We ran LDA on a neutral Hf-on-Si antisite in HfSnSi2O8 [Cmmm] (24-atom cell, from the pure elements) (remark: doubtful: it includes the strain energy of another functional's geometry) and found that its formation energy is -2.29 eV.
We ran PBEsol on neutral antisite Ag on the Rh sublattice (Ag_Rh) in YRhAuAg [Pmmm, #47] (32-atom cell, chemical potentials of the pure elements) and found that its formation energy is 1.60 eV.
We ran r2SCAN+D3(BJ) on neutral antisite Si on the Bi sublattice (Si_Bi) in Sc5Si2Bi [Fmmm, #69] (32-atom cell, chemical potentials of the pure elements) and found that its formation energy is 0.11 eV.
When neutral antisite S on the Hg sublattice (S_Hg) in BeCdHgS3 [P3m1, #156] (24-atom cell, chemical potentials of the pure elements) is calculated with PBEsol, the formation energy is 2.43 eV.
When neutral antisite In on the Ga sublattice (In_Ga) (site 1 of 2) in InGa2P3 [R3, #146] (24-atom cell, chemical potentials of the pure elements) is calculated with r2SCAN, the formation energy is 0.54 eV.
We ran HSE06 on a neutral vacant Te site (Va_Te) (site 4 of 6) in CdHg5Te6 [P3m1, #156] (36-atom cell, chemical potentials of the pure elements) (remark: doubtful: it includes the strain energy of another functional's geometry) and found that its formation energy is 1.61 eV.
When a neutral Sc interstitial (Sc_i) in ordered Y3Sc0.5In0.5N4 [P2/m, #10] (32-atom cell, chemical potentials of the pure elements) is calculated with MACE-MPA-0 (machine-learned potential), the formation energy is 4.28 eV.
We ran PBEsol on a neutral Sc interstitial (Sc_i) in AcScTeO6 [P312, #149] (27-atom cell, chemical potentials of the pure elements) and found that its formation energy is -2.79 eV.
When a neutral vacant Mg site (Va_Mg) (next to 4 Mg and 4 Zn) in Mg2ScZn [F-43m, #216] (32-atom cell, chemical potentials of the pure elements) is calculated with LDA (remark: doubtful: it includes the strain energy of another functional's geometry), the formation energy is 0.93 eV.
When a neutral K-on-Cs antisite in CsKO [C2/m] (36-atom cell, from the pure elements) is calculated with MACE-MPA-0 (machine-learned potential), the formation energy is 0.03 eV.
When a neutral P-on-As antisite in B6P2AsSb3 [P3m1] (48-atom cell, from the pure elements) is calculated with r2SCAN, the formation energy is -0.44 eV.
We ran r2SCAN+D3(BJ) on a neutral Rh interstitial in HfRh3Ge2 [P63/mmc] (36-atom cell, from the pure elements) and found that its formation energy is 1.93 eV.